Relaxed structures from a DFT study of CoFe (Pm-3m); in shear on (110) along [1-11]

They can include metastable forms, forms that only their symmetry keeps from distorting, and reference structures, such as a clean host or a free molecule. Many lattices were held, and may come from another functional.

The crystal (CoFe, net moment 4.5 μB), relaxed in PBEsol with its shear strain held at 1.4% and its other strains free:
{"group": "P-1", "cell": {"a": 2.782, "b": 2.801, "c": 2.822, "alpha": 89.85, "beta": 89.99, "gamma": 89.84}, "sites": [["Co", "1a", 0, 0, 0], ["Fe", "1h", 0.5, 0.5, 0.5]]}

The crystal (CoFe, net moment 4.5 μB), relaxed in PBEsol with its shear strain held at 3.5% and its other strains free:
{"group": "P-1", "cell": {"a": 2.754, "b": 2.798, "c": 2.854, "alpha": 89.63, "beta": 89.96, "gamma": 89.57}, "sites": [["Co", "1a", 0, 0, 0], ["Fe", "1h", 0.5, 0.5, 0.5]]}

The crystal (CoFe, net moment 4.4 μB), relaxed in PBEsol with its shear strain held at 7% and its other strains free:
{"group": "P-1", "cell": {"a": 2.711, "b": 2.787, "c": 2.912, "alpha": 89.3, "beta": 89.84, "gamma": 89.1}, "sites": [["Co", "1a", 0, 0, 0], ["Fe", "1h", 0.5, 0.5, 0.5]]}

The crystal (CoFe, net moment 4.4 μB), relaxed in PBEsol with its shear strain held at 10.5% and its other strains free:
{"group": "P-1", "cell": {"a": 2.674, "b": 2.768, "c": 2.975, "alpha": 89.03, "beta": 89.66, "gamma": 88.6}, "sites": [["Co", "1a", 0, 0, 0], ["Fe", "1h", 0.5, 0.5, 0.5]]}

The crystal (CoFe, net moment 4.4 μB), relaxed in PBEsol with its shear strain held at 14% and its other strains free:
{"group": "P-1", "cell": {"a": 2.641, "b": 2.741, "c": 3.043, "alpha": 88.85, "beta": 89.47, "gamma": 88.14}, "sites": [["Co", "1a", 0, 0, 0], ["Fe", "1h", 0.5, 0.5, 0.5]]}

The crystal (CoFe, net moment 4.3 μB), relaxed in PBEsol with its shear strain held at 17.5% and its other strains free:
{"group": "P-1", "cell": {"a": 2.61, "b": 2.707, "c": 3.116, "alpha": 88.77, "beta": 89.29, "gamma": 87.75}, "sites": [["Co", "1a", 0, 0, 0], ["Fe", "1h", 0.5, 0.5, 0.5]]}

The crystal (CoFe, net moment 4.2 μB), relaxed in PBEsol with its shear strain held at 21% and its other strains free:
{"group": "P-1", "cell": {"a": 2.58, "b": 2.664, "c": 3.198, "alpha": 88.88, "beta": 89.24, "gamma": 87.53}, "sites": [["Co", "1a", 0, 0, 0], ["Fe", "1h", 0.5, 0.5, 0.5]]}

The crystal (CoFe, net moment 4.3 μB), relaxed in PBEsol with its shear strain held at 19.25% and its other strains free:
{"group": "P-1", "cell": {"a": 2.594, "b": 2.688, "c": 3.155, "alpha": 88.8, "beta": 89.23, "gamma": 87.59}, "sites": [["Co", "1a", 0, 0, 0], ["Fe", "1h", 0.5, 0.5, 0.5]]}

The crystal (CoFe, net moment 4.3 μB), relaxed in PBEsol with its shear strain held at 16.2% and its other strains free:
{"group": "P-1", "cell": {"a": 2.621, "b": 2.72, "c": 3.089, "alpha": 88.79, "beta": 89.36, "gamma": 87.89}, "sites": [["Co", "1a", 0, 0, 0], ["Fe", "1h", 0.5, 0.5, 0.5]]}

The crystal (CoFe, net moment 4.8 μB), relaxed in r2SCAN with its shear strain held at 1.4% and its other strains free:
{"group": "P-1", "cell": {"a": 2.817, "b": 2.835, "c": 2.855, "alpha": 89.79, "beta": 89.99, "gamma": 89.78}, "sites": [["Co", "1a", 0, 0, 0], ["Fe", "1h", 0.5, 0.5, 0.5]]}

The crystal (CoFe, net moment 4.8 μB), relaxed in r2SCAN with its shear strain held at 3.5% and its other strains free:
{"group": "P-1", "cell": {"a": 2.792, "b": 2.831, "c": 2.887, "alpha": 89.5, "beta": 89.94, "gamma": 89.44}, "sites": [["Co", "1a", 0, 0, 0], ["Fe", "1h", 0.5, 0.5, 0.5]]}

The crystal (CoFe, net moment 4.8 μB), relaxed in r2SCAN with its shear strain held at 7% and its other strains free:
{"group": "P-1", "cell": {"a": 2.751, "b": 2.823, "c": 2.942, "alpha": 89.08, "beta": 89.78, "gamma": 88.82}, "sites": [["Co", "1a", 0, 0, 0], ["Fe", "1h", 0.5, 0.5, 0.5]]}

The crystal (CoFe, net moment 4.8 μB), relaxed in r2SCAN with its shear strain held at 10.5% and its other strains free:
{"group": "P-1", "cell": {"a": 2.715, "b": 2.812, "c": 2.997, "alpha": 88.67, "beta": 89.49, "gamma": 88.09}, "sites": [["Co", "1a", 0, 0, 0], ["Fe", "1h", 0.5, 0.5, 0.5]]}

The crystal (CoFe, net moment 4.8 μB), relaxed in r2SCAN with its shear strain held at 14% and its other strains free:
{"group": "P-1", "cell": {"a": 2.685, "b": 2.796, "c": 3.056, "alpha": 88.3, "beta": 89.08, "gamma": 87.25}, "sites": [["Co", "1a", 0, 0, 0], ["Fe", "1h", 0.5, 0.5, 0.5]]}

The crystal (CoFe, net moment 4.7 μB), relaxed in r2SCAN with its shear strain held at 17.5% and its other strains free:
{"group": "P-1", "cell": {"a": 2.659, "b": 2.777, "c": 3.117, "alpha": 88.02, "beta": 88.63, "gamma": 86.33}, "sites": [["Co", "1a", 0, 0, 0], ["Fe", "1h", 0.5, 0.5, 0.5]]}

The crystal (CoFe, net moment 4.7 μB), relaxed in r2SCAN with its shear strain held at 24.5% and its other strains free:
{"group": "P-1", "cell": {"a": 2.618, "b": 2.735, "c": 3.239, "alpha": 87.47, "beta": 87.6, "gamma": 84.17}, "sites": [["Co", "1a", 0, 0, 0], ["Fe", "1h", 0.5, 0.5, 0.5]]}

The crystal (CoFe, net moment 4.7 μB), relaxed in r2SCAN with its shear strain held at 22.75% and its other strains free:
{"group": "P-1", "cell": {"a": 2.627, "b": 2.747, "c": 3.208, "alpha": 87.59, "beta": 87.85, "gamma": 84.72}, "sites": [["Co", "1a", 0, 0, 0], ["Fe", "1h", 0.5, 0.5, 0.5]]}

The crystal (CoFe, net moment 4.7 μB), relaxed in r2SCAN with its shear strain held at 21% and its other strains free:
{"group": "P-1", "cell": {"a": 2.637, "b": 2.757, "c": 3.178, "alpha": 87.74, "beta": 88.12, "gamma": 85.29}, "sites": [["Co", "1a", 0, 0, 0], ["Fe", "1h", 0.5, 0.5, 0.5]]}

The crystal (CoFe, net moment 4.6 μB), relaxed in RPBE with its shear strain held at 1.4% and its other strains free:
{"group": "P-1", "cell": {"a": 2.854, "b": 2.874, "c": 2.895, "alpha": 89.83, "beta": 89.99, "gamma": 89.82}, "sites": [["Co", "1a", 0, 0, 0], ["Fe", "1h", 0.5, 0.5, 0.5]]}

The crystal (CoFe, net moment 4.6 μB), relaxed in RPBE with its shear strain held at 3.5% and its other strains free:
{"group": "P-1", "cell": {"a": 2.827, "b": 2.87, "c": 2.927, "alpha": 89.58, "beta": 89.95, "gamma": 89.51}, "sites": [["Co", "1a", 0, 0, 0], ["Fe", "1h", 0.5, 0.5, 0.5]]}

The crystal (CoFe, net moment 4.6 μB), relaxed in RPBE with its shear strain held at 7% and its other strains free:
{"group": "P-1", "cell": {"a": 2.784, "b": 2.859, "c": 2.984, "alpha": 89.22, "beta": 89.8, "gamma": 88.95}, "sites": [["Co", "1a", 0, 0, 0], ["Fe", "1h", 0.5, 0.5, 0.5]]}

The crystal (CoFe, net moment 4.6 μB), relaxed in RPBE with its shear strain held at 10.5% and its other strains free:
{"group": "P-1", "cell": {"a": 2.747, "b": 2.843, "c": 3.045, "alpha": 88.9, "beta": 89.58, "gamma": 88.35}, "sites": [["Co", "1a", 0, 0, 0], ["Fe", "1h", 0.5, 0.5, 0.5]]}

The crystal (CoFe, net moment 4.5 μB), relaxed in RPBE with its shear strain held at 14% and its other strains free:
{"group": "P-1", "cell": {"a": 2.714, "b": 2.823, "c": 3.109, "alpha": 88.62, "beta": 89.28, "gamma": 87.68}, "sites": [["Co", "1a", 0, 0, 0], ["Fe", "1h", 0.5, 0.5, 0.5]]}

The crystal (CoFe, net moment 4.5 μB), relaxed in RPBE with its shear strain held at 21% and its other strains free:
{"group": "P-1", "cell": {"a": 2.658, "b": 2.765, "c": 3.248, "alpha": 88.31, "beta": 88.7, "gamma": 86.32}, "sites": [["Co", "1a", 0, 0, 0], ["Fe", "1h", 0.5, 0.5, 0.5]]}

The crystal (CoFe, net moment 4.5 μB), relaxed in RPBE with its shear strain held at 17.5% and its other strains free:
{"group": "P-1", "cell": {"a": 2.685, "b": 2.796, "c": 3.177, "alpha": 88.43, "beta": 88.98, "gamma": 87.0}, "sites": [["Co", "1a", 0, 0, 0], ["Fe", "1h", 0.5, 0.5, 0.5]]}
